Simulation summary

According to DD-r2SCAN, N on O's site next to N on O's site in monoclinic HfO2 (space group P21/c) (on the O site with 4 Hf neighbours at a mean 2.20 Å and the O site with 4 Hf neighbours at a mean 2.20 Å, net spin 1 μB at charge -1 and 0 μB at charge -2, in a metastable form at charge -2) (remark: one charge is never the lowest (negative U); the pair isn't bound at some charges; the host also self-traps holes; from an extrapolated curve; such barriers missed their lab check, and real ones can be far lower) has a hole capture barrier Eb (classical, CCD, initial charge state q = -2) of 0.75 eV. At the r²SCAN level, a Ga atom (bonded to 4 O; 3.81 Å from the defect) at interstitial H (charge -1; as a hydroxyl; nearest metals Zn at 2.5 Å, Zn at 2.6 Å, In at 2.8 Å, Ga at 3.0 Å and In at 3.2 Å) in amorphous mixed oxide of indium, gallium and zinc in the atomic proportions 2:1:3 (remark: not checked against measurements; a learned potential made the glass; it may ionize in a larger cell; metals trap two of the electrons, and in HSE06 such forms are almost never as stable as charge +1; includes a lasting rearrangement of the glass; without the cell's charged background, about 0.2 eV higher per unit of positive charge; with the core hole its sign may differ) shows a Ga 1s binding energy shift in the initial-state approximation, relative to the Ga mean in the pristine film of 0.24 eV and a defect-induced initial-state shift in the Ga 1s binding energy of the same atom of 0.07 eV. At the PBE0-D3(BJ)//ωB97X-D3(BJ) level, the gas-phase ligand exchange NbH2Cl3 + SiH4 → NbH3Cl2 + SiH3Cl (remark: not checked against measurements; a lower saddle may exist) shows an activation enthalpy ΔH‡ at 298 K for the singlet pathway from isolated reactants of 65.6 kJ/mol. At the r2SCAN-D4/SMD//B3LYP-D4 level, the aqueous cleavage of the Sc-O bond of ScCl2(H2O)-OSc(OH)2(H2O) (a cluster model of Sc2O3) by OH⁻ (3 further explicit waters, etchant at 1 mol/L, hydrolysis) (remark: this method missed its lab check; the change with temperature is unreliable; the metal has fewer neighbors than in many solids, so may react far more easily than its film; the metal may hold too few waters; ωB97M-V's barriers on metals are below measured ones; forms with a further bridge, which can be much lower, were left out) shows a log10 k (Eyring, per bond, k in s⁻¹, 80 °C, 1 M etchant) of 6.2. According to LAK ΔSCF on r2SCAN geometries, an O atom (neighbours Ga at 1.93 Å (which has 6 O), Ga at 2.02 Å (5 O), In at 2.22 Å (6 O), In at 2.23 Å (6 O); 3.0 Å from the defect) at an O vacancy (charge +2; the missing O was bonded to 2 In and 1 Ga; nearest metals Ga at 2.0 Å, In at 2.2 Å, In at 2.6 Å, In at 3.0 Å and Ga at 3.4 Å) in amorphous In-Ga oxide (In:Ga = 2:1) (remark: not checked against measurements; a learned potential made the glass; without the cell's charged background, about 0.2 eV higher per unit of positive charge) has an O 1s core-level binding energy shift relative to the O average in the defect-free film of -0.06 eV. According to HSE06, a vacancy on the La sublattice in rhombohedral perovskite lanthanum aluminium oxide (spin magnetic moments of 1 and 0 μB in charge states -2 and -3, respectively) (remark: such values missed their lab check) has an effective vibrational energy ħΩ of the charge -2 state along the -2/-3 configuration coordinate of 19 meV, a lattice relaxation energy in charge state -3, starting from the relaxed structure of charge state -2 of 1.29 eV, a Huang–Rhys factor in charge state -3, starting from the geometry of charge state -2 of 49, an effective vibrational energy ħΩ of the charge -3 state along the -2/-3 configuration coordinate of 22 meV and a full width at half maximum of the emission band at 0 K for electron capture at charge -2 of 0.50 eV. According to r²SCAN, an In atom (bonded to 5 O; 3.55 Å from the defect) at interstitial H (charge -1; as a hydroxyl; nearest metals Zn at 2.4 Å, In at 2.8 Å, In at 2.9 Å, In at 3.0 Å and In at 3.1 Å) in a-InZnO (In:Zn = 2:1) (remark: such values missed their lab check, which had only other elements; a learned potential made the glass; metals trap two of the electrons, and in HSE06 such forms are almost never as stable as charge +1) has a ¹¹⁵In quadrupolar coupling constant C_Q of 322 MHz and an EFG asymmetry parameter η of 0.23. At the HSE06 level, Te on O's site in bixbyite In2O3 (space group Ia-3) (net spin 1 μB at charge +1 and 0 μB at charge 0) (remark: one charge is never the lowest (negative U); the host also self-traps holes; from an extrapolated curve; such barriers missed their lab check, and real ones can be far lower) shows a hole capture barrier Eb (classical, CCD, initial charge state q = 0) of 0.49 eV. According to RPBE on r2SCAN geometries, Ge on Zr's site in amorphous ZrB2 (mean over sites) (remark: not checked against measurements; a learned potential made the glass; some hops end in hardly any well; sites were chosen for an easy hop of the host's atom) has a ΔE‡ for the hop into a neighboring Zr vacancy of 0.47 eV. According to harmonic transition-state theory on optB88-vdW//rev-vdW-DF2, cyclo[CCHCH(O)CHCH](ads) → CHCCHCHCHO(ads) on Pt(111) (remark: the same calculation in rev-vdW-DF2 missed its lab check on barriers) has a log10 of the forward rate constant in s⁻¹ at 200 °C of 6.2, a log10 of the forward rate constant in s⁻¹ at 300 °C of 7.5, a log10 of the forward rate constant in s⁻¹ at 400 °C of 8.5 and a 300 °C reverse rate constant, log10(k/s⁻¹) of 1.3. According to r²SCAN, Y solute atom at the [0001]-tilt Σ7 (21-30) symmetric GB in hexagonal close-packed Ru (0.61 nm² per solute atom) (remark: only its sign was checked against measurements; the host has moments that may be an artifact) has a free-surface minus interface segregation energy per solute atom (Rice-Wang, negative = embrittling), with the most stable site on either fracture surface of -0.85 eV and a ΔW_sep (solute at its lowest-energy fracture-surface site) of -0.22 J/m². At the LAK on r2SCAN geometries level, an O atom (bonded to 1 Ga and 2 Zn; 3.45 Å from the defect) at an O vacancy (charge 0; the missing O was bonded to 2 Ga and 1 Zn; nearest metals Ga at 1.7 Å, Zn at 1.9 Å, Ga at 2.9 Å, Ga at 3.0 Å and Ga at 3.6 Å) in a-GaZnO (Ga:Zn = 1:1) (remark: such values missed their lab check; a learned potential made the glass; includes a lasting rearrangement of the glass) shows a ¹⁷O quadrupolar coupling constant C_Q of 4.54 MHz. According to r2SCAN on r2SCAN+rVV10 geometries, a surface F atom (bonded to Ga, and to Hf of the adsorbate; 0.3 Å below the adsorbate-free surface's top heavy atom; one of 3 alike) beside reacted HfCl4 (split into Cl3Hf (on F and Ga) and Cl (on Ga)) on Ga2O3(010) (β phase) after fluorination, 2.9 terminal and 8.7 bridging F atoms per nm² (at a coverage of 0.73/nm²) (remark: the surface is metastable, as it has a lower form; other products may be lower) has a F Bader charge (ground state) of -0.75 e, a Bader charge of F with the core hole (hole charge included) of -0.02 e and a peak-to-peak variation of the initial-state fluorine 1s shift among like atoms of 0.10 eV. According to r²SCAN, B replacing Ga complexed with Mn replacing Ga in GaN (gallium mononitride) (charge 0, C1 symmetry, local vibrational mode: the 3rd highest of 9) (remark: may lie within the host's longitudinal optical band) has a ν_harm of 752 cm^-1 and an ω_harm (defect B: ¹¹B → ¹⁰B) of 765 cm^-1. At the r2SCAN+rVV10 level, polar orthorhombic (Pca21) Hf0.5Zr0.5O2 with Mg on 6.25% of the cation sites and compensating vacancies on 3.12% of the O sites ((001) film at 0% biaxial strain, one quasi-random Hf15Zr15Mg2O62 cell, lowest unconstrained path found for polarization reversal in 32 formula units) shows a volume per cation site at the transition state of 33.37 Å3 and a calculated bandgap (at the transition state) of 4.58 eV. According to r2SCAN+rVV10, the band of the torsion of SiH bonded to Si (mixed with the bend of H bonded to two Si; one mode per cell) at the reacting site after the step SiH2CH3* → SiH* + CH4(g) (at two bonded surface atoms (Si-SiH2CH3 and Si-H)) on otherwise H-terminated Si(110) (cell covering 1.3 square nanometres) (remark: not checked against measurements; the product may have lower forms) has an out-of-plane IR intensity per cell of 1.3 km/mol.